DFT results

[harmonic transition-state theory on RPBE//rev-vdW-DF2] reaction Ru(dmpd)2* → Ru(dmpd)* + dmpd* on Ru(10-15), dmpd: 2,4-dimethylpentadienyl (remark: DFT didn't follow the whole path): log10 of the forward rate constant in s⁻¹ (200 °C) = 11.2, log10 of the forward rate constant in s⁻¹ (300 °C) = 11.4, log10 of the forward rate constant in s⁻¹ (400 °C) = 11.5, log10 of the backward rate constant in s⁻¹ (300 °C, per site at unit coverages) = -12.7, log10 of the reaction probability per collision from the gas (300 °C) = 0.0
[harmonic transition-state theory on r2SCAN+rVV10//rev-vdW-DF2] elementary step cyclo[C(CH₂CH₃)(O)CHCHCHCHCH]* + O* -> cyclo[C(CH₂CH₃)(O)CCHCHCHCH]* + OH* on the Mo(321) surface (remark: the same calculation in rev-vdW-DF2 missed its lab check on barriers): log10 of the forward rate constant in s⁻¹ (200 °C, per site at unit coverages) = -3.3, log10 of the forward rate constant in s⁻¹ (300 °C, per site at unit coverages) = -0.5, log10 of the forward rate constant in s⁻¹ (400 °C, per site at unit coverages) = 1.5, log10 of the backward rate constant in s⁻¹ (300 °C, per site at unit coverages) = 3.6